When orthorhombic neodymium nickel oxide (Nd$_2$NiO$_4$) (Immm) is calculated with r2SCAN+U (remark: 4f moments left out), the magnetic moment is 0.00 μ_B/atom.

We ran r2SCAN+rVV10 on monoclinic cesium scandium antimonide (Cs$_6$ScSb$_3$) (P2$_1$/m) and found that its magnetic moment is 0.00 μ_B/atom.

When orthorhombic lithium tantalum oxide (LiTa$_5$O$_{13}$) (Pmc2$_1$) is calculated with DFT (r2SCAN), the magnetic moment is 0.00 μ_B/atom.

We ran DFT (r2SCAN) on rhombohedral Co-Pt-Cu compound CoPt$_2$Cu (R$\bar{3}$m) and found that its magnetic moment is 0.61 μ_B/atom.

When InGaS2 (Pmn21) is calculated with DFT (r2SCAN), the magnetic moment is 0.00 μ_B/atom.

We ran DFT (r2SCAN) on tetragonal Mn-Al compound Mn$_2$Al$_3$ (I4/mmm) and found that its magnetic moment is 0.00 μ_B/atom.

We ran DFT (r2SCAN) on monoclinic rubidium niobium oxide (RbNb$_4$O$_{10}$) (C2/m) (remark: the magnetic order is undecided) and found that its magnetic moment is 0.06 μ_B/atom.

We ran hybrid DFT (HSE06) on orthorhombic magnesium beryllium fluoride (MgBe$_2$F$_6$) (Ibam) and found that its magnetic moment is 0.00 μ_B/atom.